DFT results

When Be26 Bi1 Se27 (F-43m) is calculated with HSEsol, the calculated E_gap is 0.00 eV.
When Ti3VC2Sb2 (P3m1) is calculated with r2SCAN, the B0 is 153 GPa.